First-principles data

NiTa$_{2}$Te$_{2}$O$_{10}$ (P$\bar{1}$) by r2SCAN+U -> shear modulus 59.6 GPa, Young's modulus 142 GPa, Poisson ratio 0.19, density 7.35 g/cm³, hydrostatic bulk modulus 73.6 GPa, universal anisotropy index 0.90
UO2(H3PO2)(H2PO2)2 (P212121) by r2SCAN shifted to the HSE06 gap -> onset of direct absorption at 1 per μm 4.53 eV, calculated onset above band gap 0.05 eV, onset of direct absorption at 10 per μm 4.88 eV, direct absorption at 589 nm 0.00 per μm, efficiency of an ideal solar cell 0.5 μm thick by direct absorption 0.0 %
ZrTi$_{2}$In (P4/mmm) by r2SCAN meta-GGA -> states at the Fermi level 0.70 per eV per atom
CaPt$_{2}$Al (Pmmn) by r2SCAN meta-GGA -> states at Fermi level with spin-orbit coupling 0.31 per eV per atom, cohesive energy with spin-orbit coupling 4.95 eV/atom
BaCaZn2Ge2 (P-3m1) by r2SCAN meta-GGA -> electrons per atom (filled shells, Ba 5p) 6.0, band centre from the Fermi level (filled shells, Ba 5p) -13.95 eV, electrons per atom (filled shells, Zn 3d) 10, band centre from the Fermi level (filled shells, Zn 3d) -7.66 eV, electrons per atom (filled shells, Ge 4s) 1.7, band centre from the Fermi level (filled shells, Ge 4s) -8.46 eV
Ca2LaAg2Al7 (R-3m) by r2SCAN meta-GGA -> resistivity times mean free path along worst axis 34.7 ×10⁻¹⁶ Ω m²
sodium fluoroberyllate (P2$_{1}$/c) by r2SCAN with spin–orbit coupling -> valence spin splitting 0.00 meV, valence spin splitting coefficient α 0.00 eV Å, conduction spin splitting 0.00 meV, conduction spin splitting coefficient α 0.00 eV Å
YPt4In6 (I-42m) by r2SCAN meta-GGA -> mean interband ε2 from 800 to 2500 nm 18
As$_{2}$Se$_{2}$S (C2/m) by r2SCAN+rVV10 -> elastic constant (C11) 26.5 GPa, elastic constant (C12) 12.1 GPa, elastic constant (C13) 7.8 GPa, elastic constant (C22) 113 GPa, elastic constant (C23) 25.4 GPa, elastic constant (C33) 44.1 GPa
La2Ag2In3 (C2/m) by r2SCAN meta-GGA -> nearest neighbours (Ag–In) 2.87 Å, nearest neighbours (In–In) 2.89 Å, nearest neighbours (La–Ag) 3.30 Å
Sr$_{3}$Zn$_{3}$Ga$_{2}$ (Cmcm) by r2SCAN meta-GGA -> energy of formation -0.36 eV/atom
ScRuGa$_{2}$ (P2$_{1}$/m) by r2SCAN meta-GGA -> states at the Fermi level per eV per atom of its element (Sc 3d) 0.42, states at the Fermi level per eV per atom of its element (Ru 4d) 0.62, states at the Fermi level per eV per atom of its element (Ga 4s) 0.032, states at the Fermi level per eV per atom of its element (Ga 4p) 0.24